TASK gives the (110) surface of fluorite-type radium difluoride (11.2-Å-thick slab) (remark: doubtful: the result may have an error that comes from the set-up or the analysis) a computed smallest direct gap of 6.454 eV.
MACE-MPA-0 (machine-learned potential) gives PdCu2Sn4 (R-3m) an energy of formation of -0.14 eV/atom.
SOGGA11 predicts that Cd$_8$Sr$_4$Ca$_3$Ba (#160) (remark: doubtful: it includes the strain energy of another functional's geometry) has an energy of formation of -0.22 eV/atom.
r²SCAN+SOC gives the (10-10) surface of Al$_6$PdLa$_2$ (#164) (21.0-Å-thick slab) (remark: doubtful: it includes the strain energy of another functional's geometry) a surface energy of 0.95 J/m2.